Simulation summary

[DFT (r2SCAN)] orthorhombic Li5TiP3 in No. 44: atomic volume = 16.8 Å³/atom